Computed values

AlGe14Si (space group R3m) / r²SCAN / V/N: 22.8 A^3/atom
MgScZrN3 (space group P3112) / r²SCAN / density: 4.91 g/cm3 / formation energy with respect to competing phases: 2 meV atom⁻¹ / cohesive energy: 6.10 eV atom⁻¹
TiMnSi2 (space group Pbam) / r²SCAN / maximum local magnetic moment: 1.83 Bohr magnetons / magnetisation μ_0M: 0.00 T / Fermi-level spin polarization magnitude: 0.00 % / energy of the lowest non-ferromagnetic order relative to the ferromagnetic state: -21 meV per magnetic atom
Nb1 O4 Sb1 (space group C2/c) / r²SCAN / density: 5.84 g/cm3 / formation energy with respect to competing phases: 107 meV atom⁻¹ / cohesive energy: 5.58 eV atom⁻¹; vs experiment: Nb1 O4 Sb1 (stibiocolumbite, Pna21): density = 5.68 g/cm³